First-principles data

Compound & Space group & Case & Method & Remark & Result \\
\hline
underdense amorphous InGaZnO₄ of density 5.24 g/cm³ & - & O atom (neighbours Ga at 1.88 Å (which has 4 O), Ga at 1.92 Å (5 O), In at 2.11 Å (4 O); 3.41 Å from the defect) at an O vacancy (charge 0; the missing O was bonded to 2 In and 2 Zn; nearest metals In at 1.8 Å, In at 2.2 Å, Zn at 2.5 Å and Zn at 2.6 Å) & r2SCAN ΔSCF & not checked against measurements; a learned potential made the glass & oxygen 1s core-level binding energy minus its mean value in the film without defects -0.16 eV \\
alpha-quartz SiO2 & P3221 & P on Si's site next to interstitial H, charge 0, atom: O with 1 P at 1.63 Å and 1 Si at 1.64 Å, 1.6 Å from the defect & HSE06 ΔSCF on r2SCAN geometries & such values missed their lab check & change in oxygen 1s binding energy from its perfect-crystal value 0.01 eV \\
monoclinic hafnium(IV) oxide & P2₁/c & vacant oxygen site, charge 0, on the O site with 4 Hf at 2.14 to 2.25 Å, atom: O with 4 Hf at 2.11 to 2.29 Å, 2.5 Å from the defect & r2SCAN ΔSCF & such values missed their lab check & O 1s core-level shift relative to the same site in the perfect crystal 0.07 eV; O 1s BE shift referenced to the mean over O sites in the pristine host 0.32 eV; initial-state contribution to the O 1s core-level shift relative to the same site in the perfect crystal 0.18 eV; final-state relaxation contribution to the O 1s BE shift from the perfect-lattice value at the same site -0.11 eV \\
α-Al2O3 & R-3c & Cl on O's site next to interstitial O, charge -1, atom: O with 4 Al at 1.86 to 1.92 Å and 3 O at 2.13 to 2.26 Å, part of the defect & HSE06 ΔSCF on r2SCAN geometries & such values missed their lab check & change in oxygen 1s binding energy from its perfect-crystal value -1.76 eV \\
non-crystalline HfO₂ layer over a non-crystalline InGa₃Zn₂O₈ underlayer & - & O atom (bonded to 1 Ga at 1.85 Å, 1 Zn at 2.04 Å and 1 In at 2.05 Å; 2.5 Å from the defect's centre; 2.7 Å into the amorphous InGa3Zn2O8 from the interface) at an O vacancy (charge +2; 4.1 Å into the amorphous InGa3Zn2O8 from the interface) in a stack & r2SCAN ΔSCF on HSE06 geometries & atoms' shifts narrowly missed their lab check; one small model of the interface; includes a wider rearrangement of the stack; atoms move off their sites & O 1s chemical shift from the average binding energy in the bulk-like region of the amorphous InGa₃Zn₂O₈ in the absence of the defect 0.55 eV \\
non-crystalline Al₂O₃ layer over a non-crystalline In₃GaZn₂O₈ underlayer & - & O atom (bonded to 2 Ga at 1.79 to 2.01 Å and 1 Zn at 1.95 Å; 3.5 Å from the defect's centre; 1.5 Å into the amorphous In3GaZn2O8 from the interface) at an O vacancy (charge +2; 0.1 Å into the amorphous In3GaZn2O8 from the interface) in a stack & r2SCAN ΔSCF on HSE06 geometries & atoms' shifts narrowly missed their lab check; one small model of the interface; includes a wider rearrangement of the stack; atoms move off their sites & O 1s chemical shift from the average binding energy in the bulk-like region of the amorphous In₃GaZn₂O₈ in the absence of the defect 0.63 eV \\